Task: estimate the r²SCAN result for Ca3Co4Sn13 (Pm-3n).
Answer: incompressibility 76 GPa

Task: estimate the r²SCAN result for orthorhombic SnInBa (Imm2).
Answer: Sn 5s orbital occupancy per atom 1.4, Sn 5s-band center vs. EF (occupied states) -7.56 eV, Sn 5p orbital occupancy per atom 3.4 and Sn 5p-band center vs. EF (occupied states) -2.18 eV

Q: What does r²SCAN give for trigonal TaTiC (P3m1)?
A: The magnitude of e²qQ/h at the Ta site is 276 MHz, the highest nuclear quadrupole resonance frequency of tantalum is 59.1 MHz, the main component Vzz of the EFG tensor at C is 0.13 ×10²¹ V/m² and the C-site field-gradient asymmetry parameter is 0.00.

Task: estimate the r2SCAN+rVV10 result for monoclinic UCa2Rb2Se6 (C2/m).
Answer: effective hole mass parallel to b 2.0 m₀, hole effective mass at 10° from the a* axis 2.3 m₀ and valence-band hole effective mass at an angle of 10° to c 4.3 m₀

Q: What does r²SCAN give for orthorhombic Sn8TiLa4 (Pmm2)?
A: The mean atomic volume is 29.2 Å3/atom.

Task: estimate the r²SCAN result for monoclinic CuCa2 (C2/m).
Answer: real part of the dielectric function at 633 nm -9.0 and ε2 at 633 nm 5.7

Task: estimate the r2SCAN+rVV10 result for orthorhombic Bi2Sn2La5 (Cmce).
Answer: DOS at EF 0.68 per eV per atom

Q: What does r²SCAN give for tetragonal Au2RuY3 (P4/mmm)?
A: The main component Vzz of the EFG tensor at Ru is 3.10 ×10²¹ V/m², the Ru-site field-gradient asymmetry parameter is 0.00, the magnitude of e²qQ/h at the Ru site is 34.5 MHz and the highest nuclear quadrupole resonance frequency of ruthenium is 10.3 MHz.

Q: What does r²SCAN give for monoclinic Ga4Cu2Ti3 (C2/m)?
A: The ħω_p (intraband, unscreened) is 3.14 eV, the minimum unscreened ħω_p over polarizations is 2.24 eV, the energy of the lowest plasmon mode is 15.65 eV, the solar absorptivity of the opaque material is 49 %, the VLT (10 nm film) is 33 % and the spectral width of the indefinite-permittivity range is 0.00 eV.

Q: What does r²SCAN give for orthorhombic Ru2TbCP (Cmcm)?
A: The ε2 at 3 eV excluding the intraband (Drude) term is 16 and the ε2 at 5 eV excluding the intraband (Drude) term is 9.2.

Q: What does r²SCAN give for hexagonal SnPd2La2P (P-6m2)?
A: The total DOS at the Fermi energy calculated with SOC is 0.41 per eV per atom.

Q: What does r²SCAN give for Ca2MgPd2Ga5 (P4/mbm)?
A: The bare plasma frequency ωpl is 4.30 eV, the rms Fermi velocity ⟨v_F²⟩^(1/2) is 6.06 ×10⁵ m/s, the ρλ is 17.9 ×10⁻¹⁶ Ω m², the minimum unscreened plasma frequency is 3.90 eV, the maximum plasma frequency is 5.00 eV and the electrical resistivity times electron mean free path (ρ·λ) for transport along the best axis is 13.0 ×10⁻¹⁶ Ω m².

Task: estimate the HSE06 result for hexagonal Zn2AuCa2As3 (P63/mmc).
Answer: calculated VBM–CBM gap 0.00 eV

Q: What does r²SCAN give for tetragonal Sn2ZrSc3 (P-4m2)?
A: The maximum spin moment within an atomic sphere is 0.58 Bohr magnetons.

Q: What does r²SCAN give for tetragonal NbLa4N5 (I4)?
A: The ε2 at 3 eV excluding the intraband (Drude) term is 4.0 and the ε2 at 5 eV excluding the intraband (Drude) term is 8.3.

Q: What does r2SCAN+rVV10 give for monoclinic C11H13F3O7 (P21)?
A: The energy above the ground-state hull is 235 meV atom⁻¹, the cohesive energy is 4.73 eV atom⁻¹ and the mass density is 1.61 g/cm^3.